{"formula": "Sn₅Sb", "sg": "Cm", "xc": "rev-vdW-DF2", "density of states N(E) averaged over approximately EF ± 0.2 eV [states/eV per atom]": 0.506}
{"formula": "ordered Hf₀.₅Zr₀.₂₅Ti₀.₂₅O₂", "sg": "C222", "xc": "DFT (PBEsol)", "CBM effective mass [mₑ]": 0.84}
{"formula": "Cs₂AgAuO₂", "sg": "Fmmm", "xc": "SevenNet-l3i5 (machine-learned potential)", "vt (polycrystal) [km s⁻¹]": 1.216, "Debye temperature from elastic constants [K]": 132.7}
{"formula": "ordered Al₀.₇₅In₀.₂₅P", "sg": "P4̄3m", "xc": "DFT (PBEsol)", "Voigt–Reuss–Hill shear modulus [GPa]": 41.44, "Young's modulus (Voigt–Reuss–Hill average) [GPa]": 106.4, "mixing energy relative to AlP and InP in the F4̄3m structure [meV per atom]": 8.097, "Voigt-Reuss-Hill Poisson ratio ν_VRH": 0.283, "empirical Vickers hardness estimate [GPa]": 6.258, "longitudinal wave velocity of the polycrystalline aggregate [km s⁻¹]": 6.680}
{"formula": "InBAlAs3", "sg": "Imm2", "case": "neutral Al interstitial, 30-atom cell, from the pure elements", "xc": "DFT (PBEsol)", "formation energy E_f [eV]": 1.5}
{"formula": "MgSnPbBr6", "sg": "P312", "xc": "PET-MAD-S 1.6+D3(BJ) (machine-learned potential)", "atomic volume [Å³ per atom]": 32}
{"formula": "BaCd2Sb2", "sg": "P-3m1", "case": "(10-11) surface, 7.5 Å film", "xc": "DFT (PBE)", "surface energy [J m⁻²]": 0.2}
{"formula": "MgMnGe", "case": "film with its surfaces parallel to the (001) planes, ≈13 Å thick, Mg → Cd substitution at the outermost Mg sites", "xc": "DFT-LDA", "workfunction [eV]": 4.4}
{"formula": "ordered Mg₀.₅Cd₀.₅S", "sg": "R3m", "case": "Bi-for-S substitution (Bi_S) (next to 3 Cd and 1 Mg), site fraction 1/14", "xc": "revPBE+D3", "total magnetic moment per cell [μ_B]": 1, "maximum spin magnetic moment on a single atom [μ_B]": 0.195}
{"formula": "InBAsBi", "sg": "R3m", "case": "(11-20) surface, 6.2 Å film", "xc": "PET-OMat-S (machine-learned potential)", "surface energy [J m⁻²]": 0.4}
{"formula": "Ca₃Ag₃AsP₂", "sg": "P6̄2m", "xc": "PET-MAD-S 1.6 (machine-learned potential)", "atomic volume [Å³ per atom]": 20}
{"formula": "Sr4Te3Se", "sg": "Pm-3m", "xc": "DFT (PBEsol)", "atomic volume [Å³ per atom]": 35}
{"formula": "gallium phosphide", "case": "(110) surface plane, 5.8 Å thin film", "xc": "PBEsol+D3(BJ)", "EA [eV]": 5.0, "experiment": "electron affinity 3.45 eV (single crystal, (110) face, cleaved surface, approximate preliminary value, photoemission)"}
{"formula": "ordered Ge₀.₅Si₀.₅O₂", "sg": "P2/c", "case": "(001) surface plane, 4.7 Å thin film", "xc": "RPBE", "remark": "doubtful: it includes the strain energy of another functional's geometry", "surface energy [J m⁻²]": 0.2}
{"formula": "ordered W₀.₅Mo₀.₅Si₂", "sg": "Cmmm", "xc": "DFT (PBE)", "density of states N(E) averaged over approximately EF ± 0.4 eV [states/eV per atom]": 0.120}
{"formula": "CuGaSSe", "sg": "I2₁2₁2₁", "case": "Hg-for-Ga substitution (Hg_Ga), site fraction 1/8", "xc": "PET-OMat-S (machine-learned potential)", "energy of substitution [eV]": 1.4}
{"formula": "AgAuF4", "sg": "I4/mcm", "case": "neutral F vacancy, 24-atom cell, from the pure elements", "xc": "DFT (r2SCAN)", "formation energy E_f [eV]": 3.0}
{"formula": "ordered Mo₀.₇₅W₀.₂₅GeSi", "sg": "I4mm", "xc": "DFT (PBEsol)", "atomic volume [Å³ per atom]": 14}
{"formula": "TaNbW2Se8", "sg": "Pmm2", "case": "neutral Se vacancy (site 1 of 4), 24-atom cell", "xc": "rev-vdW-DF2", "density of states N(E) averaged over approximately EF ± 0.4 eV [states/eV per atom]": 0.240}
{"formula": "V₂TaMoC₄", "sg": "C2/m", "xc": "PET-OMAD-S (machine-learned potential)", "K0 [GPa]": 294}
{"formula": "WZ aluminum arsenide", "case": "(101̄0) surface plane, 3.5 Å thin film", "xc": "DFT (PBE)", "surface energy [J m⁻²]": 0.5}
{"formula": "Al₆As₅P", "sg": "P31m", "case": "(101̄0) surface plane, 12.1 Å thin film", "xc": "r²SCAN+D3(BJ)-ATM", "ionization potential [eV]": 5.7}
{"formula": "beta-lithium gallate", "case": "(100) surface plane, 8.1 Å thin film", "xc": "DFT-LDA", "remark": "doubtful: it includes the strain energy of another functional's geometry", "surface energy [J m⁻²]": 1.7}
{"formula": "cubic BAs", "sg": "F-43m", "case": "(110) surface, 11.8 Å film", "xc": "DFT (PBEsol)", "surface energy [J m⁻²]": 1.7}